compound & theory & remark & result \\
\hline
conversion of adsorbed CCHCHC(O)CHC and adsorbed oxygen into adsorbed CCHC(O)CHCC and adsorbed OH on Mo(110) & rev-vdW-DF2 & this method missed its lab check & ΔE‡ from the separately adsorbed reactants 1.97 eV \\
C2H2 on Ni-terminated δ-Ni2Si(100), axes b < a < c & detailed balance with unit sticking on optB88-vdW//rev-vdW-DF2 & the same calculation in rev-vdW-DF2 missed its lab check on binding energies & base-10 logarithm of the desorption rate constant in s⁻¹ at 200 °C -3.1; base-10 logarithm of the desorption rate constant in s⁻¹ at 300 °C 0.4; base-10 logarithm of the desorption rate constant in s⁻¹ at 400 °C 2.9 \\